First-principles data

Compound, Symmetry, Case, Theory, Remark, Hole mobility μh (full matrix elements) [cm² V⁻¹ s⁻¹]
Mg2P2Zn, P3m1, -, "full matrix elements in PBEsol, on HSE06's bands", -, 75
AsCdPSi, I2_12_12_1, -, "full matrix elements in PBEsol, on HSE06's bands", -, 360
AlIn3O6, R-3, -, "full matrix elements in PBEsol, on HSE06's bands", -, 3
AgCd2InS4, I-42m, -, "full matrix elements in PBEsol, on HSE06's bands", -, 39
chalcopyrite BeP2Sn, -, -, "full matrix elements in PBEsol, on HSE06's bands", -, 420
KO3Sb, R-3, -, "full matrix elements in PBEsol, on HSE06's bands", -, 1
chalcopyrite ZnGeP2, I-42d, carriers: holes, "full matrix elements in PBEsol, on HSE06's bands", -, 480
GeS2, P42/nmc, -, "full matrix elements in PBEsol, on HSE06's bands", -, 11
CuMg2AlSe4, I-4, carriers: holes, "full matrix elements in PBEsol, on HSE06's bands", -, 29
AgAl3As2Te2, P-4m2, -, "full matrix elements in PBEsol, on HSE06's bands", not converged, 42
CdS4Zn3, P-43m, -, "full matrix elements in PBEsol, on HSE06's bands", -, 37
β-InSe, P6_3/mmc, -, "full matrix elements in PBEsol, on HSE06's bands", -, 120
GeMgP2, I-42d, -, "full matrix elements in PBEsol, on HSE06's bands", -, 310
InAlO3, P63/mmc, -, "full matrix elements in PBEsol, on HSE06's bands", -, 9.7
Cd2Se4Sn, I-4, -, "full matrix elements in PBEsol, on HSE06's bands", -, 67
Cs3ErTe3, C2/m, -, "full matrix elements in PBEsol, on HSE06's bands", -, 1.7
HfRbSe3Tl, P2_1/m, -, "full matrix elements in PBEsol, on HSE06's bands", -, 32
Cd3In2S6, R3, -, "full matrix elements in PBEsol, on HSE06's bands", -, 13
Ag3Cs3P2, R-3m, -, "full matrix elements in PBEsol, on HSE06's bands", -, 5
BeO2Zn, I-42d, -, "full matrix elements in PBEsol, on HSE06's bands", -, 15
calcite-type BInO3, R-3c, -, "full matrix elements in PBEsol, on HSE06's bands", not converged, 5.9
AlCOY, P6_3mc, -, "full matrix elements in PBEsol, on HSE06's bands", -, 41
AgInTe4Zn2, I-42m, -, "full matrix elements in PBEsol, on HSE06's bands", -, 210
CdGe2P4Zn, I-4, -, "full matrix elements in PBEsol, on HSE06's bands", -, 290